Computed values

With HSE06 on r²SCAN geometries, we obtain for the nearest metal to an H on metal at interstitial H (charge -1) in amorphous In-Ga-Zn oxide (In:Ga:Zn = 1:3:6) (remark: such values missed their lab check; a learned potential made the glass; some sites include a lasting rearrangement of the glass; most sites probably have a lower form) a mean absolute ⁶⁷Zn quadrupolar coupling constant C_Q over 23 sites where that atom is Zn of 21.6 MHz, a 23-site minimum of the magnitude of C_Q = eQV_zz/h for Zn-67 where the atom in question is Zn of 8.7 MHz, an unsigned ⁶⁷Zn QCC (C_Q), max. over 23 Zn sites of 44.8 MHz, a 1σ width of the distribution of zinc-67 quadrupolar coupling (C_Q) magnitudes over 23 Zn sites of 8.1 MHz, a mean magnitude of the nuclear quadrupole coupling constant C_Q of ⁶⁷Zn over the 18 sites bonded to 3 O and 1 H of 22.8 MHz and a mean magnitude of the nuclear quadrupole coupling constant C_Q of ⁶⁷Zn over the 5 sites bonded to 4 O and 1 H of 17.4 MHz. With LAK on r²SCAN geometries, we obtain for the metal atom (of those within 4 Å) whose 1s level changes most at an O vacancy (charge +2) in amorphous In-Ga-Zn-O (In:Ga:Zn = 3:2:1) (remark: such values missed their lab check; a learned potential made the glass; most sites include a lasting rearrangement of the glass) a mean absolute ⁶⁷Zn quadrupolar coupling constant C_Q over 9 sites where that atom is Zn of 40.3 MHz, a 9-site minimum of the magnitude of C_Q = eQV_zz/h for Zn-67 where the atom in question is Zn of 19.7 MHz, an unsigned ⁶⁷Zn QCC (C_Q), max. over 9 Zn sites of 50.2 MHz, a 1σ width of the distribution of zinc-67 quadrupolar coupling (C_Q) magnitudes over 9 Zn sites of 11.9 MHz, a size of the quadrupole coupling C_Q of ⁶⁷Zn, mean over the 4 sites where it's bonded to 3 O of 48.5 MHz and a size of the quadrupole coupling C_Q of ⁶⁷Zn, mean over the 4 sites where it's bonded to 4 O of 37.2 MHz. With LAK on r²SCAN geometries, we obtain for the nearest metal to an H on metal at interstitial H (charge -1) in amorphous InGaZnO4 (remark: such values missed their lab check; a learned potential made the glass; some sites include a lasting rearrangement of the glass; most sites probably have a lower form) a mean absolute ⁶⁷Zn quadrupolar coupling constant C_Q over 31 sites where that atom is Zn of 20.4 MHz, a 31-site minimum of the magnitude of C_Q = eQV_zz/h for Zn-67 where the atom in question is Zn of 10.0 MHz, an unsigned ⁶⁷Zn QCC (C_Q), max. over 31 Zn sites of 35.9 MHz, a 1σ width of the distribution of zinc-67 quadrupolar coupling (C_Q) magnitudes over 31 Zn sites of 6.8 MHz and a mean magnitude of the nuclear quadrupole coupling constant C_Q of ⁶⁷Zn over the 19 sites bonded to 3 O and 1 H of 22.1 MHz. Calculations on the metal atom (of those within 4 Å) whose 1s level changes most at interstitial H (charge +1) in amorphous In-Zn-O with In:Zn = 2:1 with r2SCAN (remark: such values missed their lab check; a learned potential made the glass; some sites aren't minima in HSE06; some sites include a lasting rearrangement of the glass) yield a mean absolute ⁶⁷Zn quadrupolar coupling constant C_Q over 14 sites where that atom is Zn of 26.2 MHz, a 14-site minimum of the magnitude of C_Q = eQV_zz/h for Zn-67 where the atom in question is Zn of 11.7 MHz, an unsigned ⁶⁷Zn QCC (C_Q), max. over 14 Zn sites of 49.2 MHz, a 1σ width of the distribution of zinc-67 quadrupolar coupling (C_Q) magnitudes over 14 Zn sites of 10.4 MHz, a size of the quadrupole coupling C_Q of ⁶⁷Zn, mean over the 9 sites where it's bonded to 4 O of 26.3 MHz and a size of the quadrupole coupling C_Q of ⁶⁷Zn, mean over the 4 sites where it's bonded to 5 O of 20.3 MHz. Calculations on the nearest metal to an H on metal at an O vacancy holding one H (charge +1) in amorphous In-Zn-O with In:Zn = 1:3 with r2SCAN (remark: such values missed their lab check; a learned potential made the glass; some sites aren't minima in HSE06; some sites include a lasting rearrangement of the glass) yield a mean absolute ⁶⁷Zn quadrupolar coupling constant C_Q over 20 sites where that atom is Zn of 17.6 MHz, a 20-site minimum of the magnitude of C_Q = eQV_zz/h for Zn-67 where the atom in question is Zn of 9.2 MHz, an unsigned ⁶⁷Zn QCC (C_Q), max. over 20 Zn sites of 38.9 MHz and a 1σ width of the distribution of zinc-67 quadrupolar coupling (C_Q) magnitudes over 20 Zn sites of 6.6 MHz. With LAK on r²SCAN geometries, we obtain for a metal with a share of the trapped electrons at an O vacancy holding one H (charge -1; with two electrons trapped on metals) in amorphous In-Zn oxide (In:Zn = 1:5) (remark: such values missed their lab check; a learned potential made the glass; most sites may ionize in a larger cell; some sites include a lasting rearrangement of the glass; most sites are probably less stable than at charge +1) a size of the quadrupole coupling C_Q of ⁶⁷Zn, mean over the 13 sites where it's bonded to 3 O of 18.2 MHz. With HSE06 on r²SCAN geometries, we obtain for a metal with a share of the trapped electrons at an O vacancy (charge 0) in amorphous Ga-Zn-O with Ga:Zn = 2:1 (remark: such values missed their lab check; a learned potential made the glass; some sites include a lasting rearrangement of the glass) a mean absolute ⁶⁷Zn quadrupolar coupling constant C_Q over 9 sites where that atom is Zn of 26.2 MHz, a 9-site minimum of the magnitude of C_Q = eQV_zz/h for Zn-67 where the atom in question is Zn of 7.7 MHz, an unsigned ⁶⁷Zn QCC (C_Q), max. over 9 Zn sites of 53.5 MHz, a 1σ width of the distribution of zinc-67 quadrupolar coupling (C_Q) magnitudes over 9 Zn sites of 13.9 MHz, an average magnitude of C_Q(⁷¹Ga) over 52 such Ga sites of 22.5 MHz and a ⁷¹Ga nuclear quadrupole coupling constant C_Q (smallest absolute value, 52 sites with Ga in that position) of 10.8 MHz. With HSE06 on r²SCAN geometries, we obtain for the metal atom (of those within 4 Å) whose 1s level changes most at an O vacancy (charge +2) in amorphous In-Ga-Zn-O (In:Ga:Zn = 4:1:1) (remark: such values missed their lab check; a learned potential made the glass; some sites include a lasting rearrangement of the glass) a mean absolute ⁶⁷Zn quadrupolar coupling constant C_Q over 7 sites where that atom is Zn of 33.2 MHz, a 7-site minimum of the magnitude of C_Q = eQV_zz/h for Zn-67 where the atom in question is Zn of 17.4 MHz, an unsigned ⁶⁷Zn QCC (C_Q), max. over 7 Zn sites of 53.5 MHz and a 1σ width of the distribution of zinc-67 quadrupolar coupling (C_Q) magnitudes over 7 Zn sites of 14.0 MHz. Calculations on the nearest metal to an H on metal at an O vacancy holding one H (charge -1; with two electrons trapped on metals) in amorphous In-Ga-Zn oxide (In:Ga:Zn = 5:1:6) with r2SCAN (remark: such values missed their lab check; a learned potential made the glass; most sites may ionize in a larger cell; some sites aren't minima in HSE06; some sites include a lasting rearrangement of the glass; most sites are probably less stable than at charge +1) yield a mean absolute ⁶⁷Zn quadrupolar coupling constant C_Q over 13 sites where that atom is Zn of 18.6 MHz, a 13-site minimum of the magnitude of C_Q = eQV_zz/h for Zn-67 where the atom in question is Zn of 7.0 MHz, an unsigned ⁶⁷Zn QCC (C_Q), max. over 13 Zn sites of 28.7 MHz and a 1σ width of the distribution of zinc-67 quadrupolar coupling (C_Q) magnitudes over 13 Zn sites of 5.9 MHz. With HSE06 on r²SCAN geometries, we obtain for the nearest metal to an H on metal at an O vacancy holding one H (charge -1; with two electrons trapped on metals) in amorphous In-Ga-Zn oxide (In:Ga:Zn = 2:1:2) (remark: such values missed their lab check; a learned potential made the glass; some sites may ionize in a larger cell; most sites are probably less stable than at charge +1) a mean absolute ⁶⁷Zn quadrupolar coupling constant C_Q over 7 sites where that atom is Zn of 24.8 MHz, a 7-site minimum of the magnitude of C_Q = eQV_zz/h for Zn-67 where the atom in question is Zn of 7.6 MHz, an unsigned ⁶⁷Zn QCC (C_Q), max. over 7 Zn sites of 33.3 MHz and a 1σ width of the distribution of zinc-67 quadrupolar coupling (C_Q) magnitudes over 7 Zn sites of 9.8 MHz.